Simulation summary

4H-silicon carbide, Mg dopant on a C site, 4H phase, k site of the C sublattice, charge state 0, Mg relaxed off-center as in a vacancy–interstitial complex, averaged over crystal directions | r2SCAN + T-matrix and Boltzmann transport (remark: this method missed its lab check; rough, as it's largely extrapolated to long waves) | lattice thermal conductivity at room temperature for a defect concentration of 1 × 10²¹ cm⁻³ 67.0 W m⁻¹ K⁻¹
diamond cubic Si in Fd-3m, interstitial Fe, neutral, 2 unpaired electrons, 1e20 defects/cm³ | r2SCAN + T-matrix and Boltzmann transport (remark: this method missed its lab check; leaves out scattering by the defect's spin or reorientation) | lattice thermal conductivity at room temperature with defect scattering from force-constant changes only (defect mass neglected) 140 W m⁻¹ K⁻¹